## the gas-phase dissociative electron attachment e⁻ + GeF2Br → GeFBr + F⁻
ωB97M-V//ωB97X-D3(BJ) results
remark: not checked against measurements
Eth (thermochemical, 0 K): -0.28 eV

## non-crystalline InGaZnO4, O atom (neighbours Ga at 1.85 Å (which has 4 O), In at 2.19 Å (6 O), In at 2.23 Å (6 O), In at 2.63 Å (6 O); 3.93 Å from the defect) at an O vacancy (charge +2; the missing O was bonded to 2 Ga and 1 Zn; nearest metals Ga at 2.3 Å, Zn at 2.4 Å, Ga at 2.4 Å, Ga at 3.1 Å and In at 3.5 Å), spectral broadening 1 eV, measured ZnO peak used as the energy calibration standard
r2SCAN with half a core hole results
remark: not checked against measurements; a learned potential made the glass
absolute height of the 1st of 5 peaks in the oxygen K-edge absorption spectrum: 1.17 Mb
O K-edge absorption cross section at the 2nd of 5 peaks: 0.93 Mb
σ_abs at the 3rd of 5 O K-edge peaks: 0.99 Mb
O K-edge XAS peak cross-section (peak 4 of 5): 0.68 Mb
O K-edge XAS peak cross-section (peak 5 of 5): 0.44 Mb

## hydroxylated monoclinic ZrO2(-111), with 4.5 bridging OH per nm², reaction O-H* + MoO2Cl2 → O-MoO2Cl* + HCl at a full inhibitor layer of acetic acid (bound by AcOH + OH* → C2H3O2* + H2O; 4.5 per nm²), less one molecule per cell,, 1.33 nm² cell, gas at 10 Pa
transition-state theory on r2SCAN+rVV10 results
remark: not checked against measurements; with estimated vibrations
Arrhenius Ea of the reaction from the adsorbed state at 400 °C: 1.39 eV
log10(ν / s⁻¹) of the reaction out of the adsorbed state at 400 °C: 13.2
log10(k/s⁻¹) from the adsorbed state at 400 °C: 2.8
base-10 logarithm of the reactive sticking coefficient, 400 °C: -0.3

## ceria (ceric oxide), Sb incorporated on the Ce sublattice (SbCe), chemical potentials referenced to the elemental phases
r2SCAN with HSE06 band edges results
remark: not checked against measurements
formation energy (EF = Eg/2): 7.32 eV
ground-state defect charge for EF − EV = Eg/2: 1 e

## amorphous SiO2 with 4.1 OH per nm², band of the bend of CH bonded to two C (the 3rd highest in wavenumber of 6 such; 2 modes per cell) at the reacting site after the step O-H* + SiPh(OMe)3 → O-SiPh(OMe)2* + MeOH, 1.5 nm² cell
rev-vdW-DF2 results
remark: such values missed their lab check in r2SCAN+rVV10; one small patch, and a learned potential made the glass; the product may have lower forms
mean harmonic wavenumber weighted by IR intensity: 1161 cm-1

## tetragonal (P42/nmc) phase of HfO2 doped with Mg on 3.12% of cation sites, with 1.56% of the O sites vacant for charge compensation, in-plane lattice fixed to the polar phase's (001) plane at +1% biaxial strain, most stable orientation of this phase, one Hf31MgO63 special quasirandom structure
r2SCAN+rVV10 results
remark: not checked against measurements; the tetragonal cell is distorted, and is tetragonal only on average
shortest pseudocubic lattice parameter: 5.039 Å
intermediate-length cell edge in the pseudocubic setting: 5.065 Å
longest cell edge in the pseudocubic setting: 5.275 Å

## β-trisilicon tetranitride, Rh interstitial (Rh_i), charge -1, atom: N with 3 Si at 1.74 to 1.76 Å and 1 Rh at 2.35 Å, 2.4 Å from the defect
r2SCAN meta-GGA results
ground-state q_Bader(N): -2.29 e
change in N Bader charge relative to the perfect crystal: 0.02 e

## e + SbHBr2 → Br + SbHBr+ + 2e (dissociative ionization, gas phase)
CCSD(T)//ωB97X-D3(BJ) results
remark: not checked against measurements
Eth (thermochemical, 0 K): 10.96 eV

## otherwise H-covered Si(001)-2×1, reaction SiCl3* + H* → SiCl2* + HCl(g) (elimination from an adsorbed fragment; the group's Cl leaves with the other site's H) at neighbouring atoms of two dimers in one row (Si-SiCl3 and Si-H), 2.36 nm² cell
HSE06-D3(BJ)//r2SCAN+rVV10 results
remark: not checked against measurements; the path's product lies well above the lowest
net reaction energy to the desorbed, separated products: 3.46 eV
energy of reaction to the adsorbed products (desorption not included): 3.18 eV
energy of desorption of the gaseous product: 0.28 eV

## clean anatase TiO2(101), ligand transfer O* + Hacac → O-H* + acac*, which hands acac to a top Ti atom (originally bonded to 5 O), 1.55 nm² supercell
rev-vdW-DF2//r2SCAN+rVV10 results
remark: not checked against measurements; a lower path may exist
intrinsic barrier from the adsorbed state: 0.36 eV
ΔETS (relative to the separated reactants): -0.72 eV
barrier height for the reverse reaction: 0.47 eV
overall energy barrier (largest energy rise from any state to any later state): 0.36 eV

## amorphous Al2O3/amorphous InGa3Zn2O8 heterostructure, O atom (bonded to 1 H at 0.98 Å, 1 Ga at 1.84 Å and 1 Zn at 1.99 Å; bonded to the added H; 1.7 Å into the amorphous InGa3Zn2O8 from the interface) at a Ga vacancy with added 2 H (charge -1; 2.4 Å into the amorphous InGa3Zn2O8 from the interface) in a stack
r2SCAN ΔSCF on HSE06 geometries results
remark: atoms' shifts narrowly missed their lab check; one small model of the interface; includes a wider rearrangement of the stack
EB(O 1s, with defect) − EB(O 1s, same atom without defect): 0.71 eV

## columbium (Im-3m), Te on Nb's site at the top of the slip by 1/2[1-11] on (110)
PBEsol on r2SCAN geometries results
remark: not checked against measurements
segregation energy at the site closest to the fault plane (negative = bound): -0.198 eV

## reaction CH3C(CH2)(O)C(CH2)CH2* + O* → CH3C(CH2)(O)C(CH)CH2* + OH* on the Ru(10-11) surface
r2SCAN+rVV10//rev-vdW-DF2 results
remark: the same calculation in rev-vdW-DF2 missed its lab check
activation energy relative to the separately adsorbed reactants: 1.67 eV

## dissociation of adsorbed CH into C and H adatoms on Mo(110) with 10.7 preadsorbed O atoms per nm², supercell area of 1.12 nm²
rev-vdW-DF2 results
remark: not checked against measurements; the layer rearranges into a lower form than its reference; the layer has a lower arrangement that the search missed
ΔE of reaction with adsorbates at infinite separation: -0.10 eV

## SiHF3 adsorbed on the Ir (211) facet
detailed balance with unit sticking on optB88-vdW//rev-vdW-DF2 results
remark: the same calculation in rev-vdW-DF2 missed its lab check on binding energies
common logarithm of the desorption rate coefficient k_des in s⁻¹ at 200 °C: 11.9
common logarithm of the desorption rate coefficient k_des in s⁻¹ at 300 °C: 12.4
common logarithm of the desorption rate coefficient k_des in s⁻¹ at 400 °C: 12.6

## amorphous HfO2 with 6.7 OH per nm², tetrakis(ethylmethylamido)hafnium adsorbed on a full inhibitor layer of butanethiol (bound by BuSH + OH* → C4H9S* + H2O; 3.3 per nm²), less one molecule per cell,, 1.19 nm² cell, gas at 10 Pa
transition-state theory on ωB97M-V//r2SCAN+rVV10 results
remark: not checked against measurements; one patch of a glass that a learned potential made; with estimated vibrations
log10(equilibrium coverage) of the molecularly adsorbed species at 250 °C, as a fraction of sites and with reactions neglected: -4.8

## reaction [WO(O2)2(OH)2]²⁻ + H2O2 ⇌ [WO(O2)3]²⁻ + 2 H2O in aqueous solution, ligand, in any protonation state: peroxide
r2SCAN-D4/SMD//B3LYP-D4 with no outer waters results
remark: not checked against measurements, and ωB97M-V/SMD's mean absolute error on binding constants is 8.1 log units
base-10 logarithm of the equilibrium constant at 25 °C: 6.2

## Si30C10O55H30 supercell representing OSG (SiCOH) with 1 terminal methyl per 3 Si, one NO molecule, site of lowest insertion energy in one supercell, nearest atom of the unperturbed glass 2.81 Å from its center, tightest contact O–H 2.53 Å
r2SCAN on r2SCAN+rVV10 geometries results
remark: not checked against measurements; the glass is a bond-switching model; the search can miss sites where the gas takes an electron or reacts
incorporation energy E_inc (free-gas reference, negative means bound): -0.09 eV

## amorphous ternary oxide containing indium and zinc in a mole ratio of 5 to 1, In atom (neighbours O at 2.03, 2.15, 2.16, 2.31 and 2.36 Å; H at 1.82 Å; nearest metal Zn at 2.98 Å; 1.82 Å from the defect) at interstitial H (charge -1; as H on metal; nearest metals In at 1.8 Å, In at 2.6 Å, In at 2.7 Å, In at 3.0 Å and In at 3.1 Å)
LAK ΔSCF on r2SCAN geometries results
remark: not checked against measurements; a learned potential made the glass; usually not the lowest form at this charge; without the cell's charged background, about 0.2 eV higher per unit of positive charge
In 3d core-level binding energy shift relative to the In average in the defect-free film: -0.60 eV

## fcc Cu(111) / Ir2Si-terminated MnP-type IrSi(101) junction, stack order bottom → top, 10:2 coincidence-lattice match, strained by at most 2.2%, twist angle 7° between consecutive crystals' close-packed rows
LAK + Landauer transport results
remark: the same calculation in r2SCAN missed its lab check on sharp joins of pure metals; an idealized interface
AR: 3.90 fΩ m²
average reflection probability R for electrons incident from the lower Cu side: 85.2 %
average electron reflection probability on incidence from the upper IrSi: 43.6 %
area-normalized Landauer conductance: 0.1651 ×10¹⁵ S/m²

## amorphous In-Ga-Zn oxide (In:Ga:Zn = 4:1:1), In atom (bonded to 6 O; 2.73 Å from the defect) at interstitial H (charge -1; as a hydroxyl; nearest metals Ga at 2.5 Å, Zn at 2.7 Å, In at 2.7 Å, Zn at 3.1 Å and In at 3.2 Å)
LAK on r2SCAN geometries results
remark: such values missed their lab check, which had only other elements; a learned potential made the glass; it may ionize in a larger cell; metals trap two of the electrons, and in HSE06 such forms are almost never as stable as charge +1
QCC C_Q for In-115: -267 MHz

## hexagonal gallium mononitride, Cr incorporated on the Ga sublattice (CrGa), charge +1, spin 1, about C3v symmetry, nucleus: N with 1 Cr at 1.88 Å and 3 Ga at 1.99 Å, 1.88 Å from the atom with the most spin, mean of 4 alike
r2SCAN on HSE06 geometries results
remark: in a test radical the isotropic part was over 25% off the all-electron value
¹⁴N isotropic hyperfine coupling constant: -3.20 MHz
dipolar hyperfine coupling T of ¹⁴N (A∥ = A_iso + 2T): -0.87 MHz

## unsupported (101) nanosheet comprising 8 cationic layers of orthorhombic Pca21-Hf0.5Zr0.5O2, c as the polar axis, Hf and Zr alternating plane by plane, each face of the 37 Å² slab cell carrying 1 × (NH instead of O)
HSE06 on r2SCAN+rVV10 geometries results
remark: not checked against measurements; sensitive to the arrangement of H
E_vac at the face with positive polarisation charge referenced to E_vac at the face with negative polarisation charge: -1.69 eV
change in ionization potential relative to the bare film (from the bulk VBM, averaged over both surfaces): -0.49 eV

## the aqueous cleavage of the Si-N bond of Si(NH2)3-N(SiH3)2 (a cluster model of silicon nitride) by water (helped by NH4⁺), 3 further explicit waters, etchant at 1 mol/L, an alternative to the lowest path found, associative path
ωB97M-V/SMD//B3LYP-D4 results
remark: this method missed its lab check; ωB97M-V's Si-N barriers are far below those from measured etch rates
overall free-energy barrier ΔG‡ (25 °C, largest climb from the reactants or any earlier minimum): 92.4 kJ mol⁻¹

## otherwise H-covered Si(001)-(2×1) with SB steps (rebonded), reaction SiH4(g) → SiH3* + H* (dissociative adsorption) at two neighbouring rebonded atoms at a step's foot (bare Ge and bare Ge), 4.73 nm² supercell
r2SCAN+rVV10 results
remark: this method missed its lab check on barriers
forward reaction barrier from the adsorbed state: 0.11 eV
energy of the transition state above the separated reactants: -0.16 eV
reverse activation barrier Ea(rev): 1.81 eV

## AlN(0001), with NH2 on three in four of the top Al atoms and NH3 on the rest, carrying the product of N-H* + RuO4 → N-RuO3(OH)*, reaction RuO3(OH)* + H2 → RuHO2(OH)2*, surface cell area 1.00 nm²
optB88-vdW//r2SCAN+rVV10 results
remark: not checked against measurements; other bonds change too; the polar slab has an unscreened field; the reference surface relaxed to a lower form; the surface rearranged as it relaxed
adsorbed-product state energy with respect to the isolated reactants: 0.60 eV

## amorphous phase of In-Ga-Zn-O with 1:1:4 cation stoichiometry, O vacancy (charge +1; the missing O was bonded to 1 Ga and 2 Zn; nearest metals Ga at 1.8 Å, Zn at 2.0 Å, Zn at 2.3 Å, Zn at 3.1 Å and Zn at 3.1 Å)
HSE06 on r2SCAN geometries results
remark: not checked against measurements; a learned potential made the glass; this form is never the stable one in HSE06
RMS field spread σB of the whole In, Ga and H EPR hyperfine pattern about its center of gravity: 82.3 mT
RMS field spread σB of the whole In, Ga and H EPR hyperfine pattern about its center of gravity (largest single-nucleus contribution excluded): 12.7 mT
participation ratio (PR) of the spin density as a fraction of a roughly 160-atom cell: 0.037

## amorphous SiBCN with 8% H (modelled as Si28B24N54C8H10), reaction B-C + NH3 → B-NH2 + H-C of one molecule with one B-C bond, at one 1.62 Å bond picked as typical, with the attacked B bonded to 2 N and 1 C, and the leaving C to 3 B and 1 Si at angles of 104°, 113° and 133° to the bond
PBE0-D3(BJ) on r2SCAN+rVV10 geometries results
remark: not checked against measurements; the glass is a bond-switching model; other bonds change too; this glass's gap and easiest reactions may be those of defects
energy of the unreacted molecule adjacent to the bond vs. the isolated molecule and guest-free glass: -0.99 eV

## Sb_2 cluster on monolayer MoS2, most stable configuration found, no reaction with the surface
rev-vdW-DF2 results
remark: the same calculation in r2SCAN+rVV10 missed its lab check; a cluster changed between flat and heaped in this method
per-atom dissociation energy of the supported cluster into isolated adatoms: 1.35 eV
ΔE for detaching one adatom to infinite separation on the surface: 2.70 eV
Eb = (E_slab + n E_atom − E_cluster/slab)/n: 1.85 eV

## Cu adatom on a free-standing 1H-MoSe2 monolayer with a V_Se2 column vacancy (top and bottom Se of the same column missing)
HSE06+rVV10 on r2SCAN+rVV10 geometries results
remark: the same calculation in r2SCAN+rVV10 missed its lab check
maximum binding energy over all sites, relative to the free atom (positive = bound): 2.94 eV
ETS (through-sheet penetration, free atom = 0): -0.62 eV
energy at the most stable site relative to an adatom on the pristine sheet: -1.67 eV
transition-state energy for passing through the sheet, relative to an adatom on the pristine sheet: 0.65 eV

## Br in place of one Si atom 0.4 Å below the Sc-terminated ScSi(010) surface, axes c < a < b, Br relaxes off the site
BEEF-vdW on rescaled rev-vdW-DF2 geometries results
remark: the same calculation in rev-vdW-DF2 missed its lab check on pure metals
energy to replace one silicon atom with bromine, referred to gaseous HBr less half a molecule of H2 and to solid silicon: -1.36 eV
energy of the impurity at this site relative to the same kind of site 5.4 Å deep (negative means more stable here): -3.02 eV

## Ti-doped wurtzite Al0.75Sc0.25N with Ti on 12.5% of cation sites and charge-compensating vacancies on 4.17% of cation sites, single-domain, fully relaxed Al28Sc12Ti6N48 supercell, one special quasi-random structure
DFT (PBEsol) results
remark: the same calculation in r2SCAN+rVV10 missed its lab check; uncertain, as one strain is very soft
piezoelectric coefficient d31: -32.5 pm/V
piezoelectric coefficient d15: -1.2 pm/V